First-principles data

With DFT-r2SCAN, we obtain for Ca5Cu (P4/mmm) a theoretical energy gap of 0.00 eV.